Simulation summary

Q: What does r2SCAN give for Sr3CaCu2 (C2/m)?
A: The ρλ product along the least favorable axis is 30.7 ×10⁻¹⁶ Ω m² and the current spin polarization is -1 %.

Q: What does r2SCAN give for Fe$_{2}$MnCr (P4mm)?
A: The net magnetic moment μ is 1.4 μ_B/atom.

Task: estimate the r2SCAN result for trigonal NaTlTcF6 (No. 163).
Answer: closest Tc–F contact distance 1.95 angstrom, closest Na–F contact distance 2.30 angstrom and closest Tl–F contact distance 2.78 angstrom

Q: What does r2SCAN+rVV10 give for Ra3Nb2S7 (I4/mmm)?
A: The DOS at the Fermi level (SOC included) is 0.23 per eV per atom.

Task: estimate the r2SCAN result for EuK$_{3}$Ge$_{2}$O$_{7}$ (P6$_{3}$/mmc).
Answer: Eu magnetic moment 5.92 Bohr magnetons

Q: What does r2SCAN give for Ni$_{12}$CrSi$_{3}$ (P4/mmm)?
A: The formation energy is -0.3 eV per atom.

Q: What does r2SCAN+rVV10 give for La$_{4}$GeSe$_{2}$S (Imma)?
A: The average Bader charge of La is 1.58 e, the average Bader charge of Ge is -1.91 e, the average Bader charge of Se is -1.45 e and the average Bader charge of S is -1.53 e.

Task: estimate the r2SCAN result for Al$_{4}$PdLa (Cmcm).
Answer: orbital-resolved DOS at E$_{F}$ for La 5d (eV⁻¹ per La atom) 0.50, orbital-resolved DOS at E$_{F}$ for La 4f (eV⁻¹ per La atom) 0.10, orbital-resolved DOS at E$_{F}$ for Pd 4d (eV⁻¹ per Pd atom) 0.13 and orbital-resolved DOS at E$_{F}$ for Al 3p (eV⁻¹ per Al atom) 0.25

Q: What does r2SCAN+rVV10 give for C5H13ClN2O2 (P21)?
A: The theoretical band gap is 5.5 eV.

Q: What does r2SCAN+rVV10 give for TmDyH$_{2}$Cl$_{4}$ (P$\bar{6}$m2)?
A: The effective mass of electrons in the (001) plane is 2.3 mₑ and the effective mass of electrons along the crystallographic c axis is 7.2 mₑ.

Q: What does r2SCAN give for RuGd$_{2}$LiO$_{6}$ (P2$_{1}$/c)?
A: The closest Ru–O contact distance is 1.95 angstrom, the closest Li–O contact distance is 2.04 angstrom and the closest Gd–O contact distance is 2.28 angstrom.

Q: What does r2SCAN give for In$_{5}$Au$_{2}$La$_{4}$ (P2/m)?
A: The formation energy is -0.7 eV per atom.

Q: What does r2SCAN shifted to the HSE06 gap give for KHgO$_{3}$C$_{3}$N$_{3}$ (Pnma)?
A: The RI (long-wavelength limit) is 1.69, the ε$_{inf}$ is 2.84, the real part of the complex refractive index at 589 nm is 1.71, the double refraction at long wavelengths is 0.318, the refractive-index anisotropy at 589 nm is 0.341 and the reciprocal dispersive power is 36.

Task: estimate the r2SCAN result for AlZnHf$_{4}$C$_{2}$ (P$\bar{6}$m2).
Answer: volume-normalised absorption cross-section of a small spherical particle in water over 400–700 nm 18 μm²/μm³ and volume-normalised absorption cross-section of a small spherical particle in water over 700–1350 nm 6.3 μm²/μm³

Q: What does r2SCAN+rVV10 shifted to the HSE06 gap give for BaAmCl6 (R-3)?
A: The RI at 589 nm (polarization ⊥ c) is 2.04 and the real part of the refractive index for E ∥ c at 589 nm is 2.10.

Q: What does r2SCAN give for NiCo$_{3}$Sc$_{4}$ (P4/mmm) (remark: metallic, and in good metals electrons carry most of the heat)?
A: The Pugh's ductility index (B/G) is 1.56, the longitudinal wave speed c$_{L}$ is 5.86 km s⁻¹, the sound velocity v$_{T}$ (shear mode) is 3.44 km s⁻¹, the mean sound speed is 3.82 km s⁻¹, the θ$_{Debye}$ is 455 K and the lower limit of lattice thermal conductivity is 1.1 W/mK.

Q: What does r2SCAN give for Sc$_{2}$YSiC (P4/mmm)?
A: The ħω_p is 3.11 eV, the rms Fermi velocity ⟨v_F²⟩^(1/2) is 3.91 ×10⁵ m/s, the ρ$_{0}$ × λ is 20.2 ×10⁻¹⁶ Ω m², the lowest plasma frequency ω$_{p}$ is 3.07 eV, the maximum plasma frequency is 3.14 eV and the ρλ along the most favorable axis is 19.6 ×10⁻¹⁶ Ω m².

Q: What does r2SCAN+rVV10 give for La2AsTe (R-3m)?
A: The average atomic basin volume of lanthanum from Bader analysis is 23.9 Å3, the average atomic basin volume of arsenic from Bader analysis is 35.8 Å3 and the average atomic basin volume of tellurium from Bader analysis is 42.5 Å3.

Task: estimate the r2SCAN result for SrIrF6·2H2O (P21/c).
Answer: m$_{e}$* (DOS) 19 mₑ, electron effective density of states (Nc) at 300 K 2.1e+21 cm^-3, gap to the next-higher conduction band in the same spin channel 0.00 eV, separation between E$_{c}$↑ and E$_{c}$↓ 2.54 eV, effective mass of holes 13 mₑ and valence-band density-of-states effective mass 7.3 mₑ

Q: What does r2SCAN+rVV10 give for CuBa (P6$_{3}$/mmc)?
A: The D(E$_{F}$) is 0.51 per eV per atom.

Task: estimate the r2SCAN result for GaPd$_{2}$La$_{2}$ (Immm).
Answer: average Bader charge of La 1.35 e, average Bader charge of Pd -1.06 e and average Bader charge of Ga -0.58 e

Q: What does r2SCAN+U give for CoLi$_{8}$O$_{6}$ (P6$_{3}$cm)?
A: The m$_{e}$* (DOS) is 22 mₑ, the electron effective density of states (Nc) at 300 K is 2.6e+21 cm^-3, the gap to the next-higher conduction band in the same spin channel is 0.00 eV, the separation between E$_{c}$↑ and E$_{c}$↓ is 3.71 eV, the effective mass of holes is 5.6 mₑ and the valence-band density-of-states effective mass is 7.3 mₑ.

Q: What does r2SCAN give for Zr3TiIn (Cmcm)?
A: The interband part of Im ε(ω) at a photon energy of 3 eV is 14 and the interband part of Im ε(ω) at a photon energy of 5 eV is 8.3.

Task: estimate the r2SCAN+rVV10 result for Rb$_{5}$IBr$_{4}$ (Immm).
Answer: electron effective mass m* 0.38 mₑ